Formula & Symmetry & Case & Method & Remark & Result \\
\hline
trigonal Li$_{2}$TiBr$_{6}$ & P-31m & - & TASK & doubtful & CBM effective mass 4.03 m0 \\
monoclinic Co$_{2}$Pt$_{2}$NiAl & C2/m & +3% axial strain along [001] at fixed cross-section & PBEsol & - & density of electronic states g(E) within roughly 0.2 eV on either side of the Fermi level 1.118 states/eV per atom; spin polarization near the Fermi level -59.46 %; highest spin moment of any atom 1.578 μ_B; strain energy 11.33 meV/atom; uniaxial stress σ (positive in tension) 9.421 GPa \\